First-principles data

Task: estimate the r2SCAN+SOC result for MgPd2 (space group Pnma).
Answer: formation energy per atom -0.59 eV atom⁻¹